formula & symmetry & theory & mixing enthalpy with respect to C2/m InGaO$_3$ and C2/m ScGaO$_3$ [meV per atom] \\
\hline
Ga2 In1 O6 Sc1 & No. 8 & DFT (PBEsol) & 5.612 \\